Computed values

rhombohedral BCl2O3RbZn2 (R32), at 3 GPa by SevenNet-0 (machine-learned potential) → mean atomic volume 20.2 Å³/atom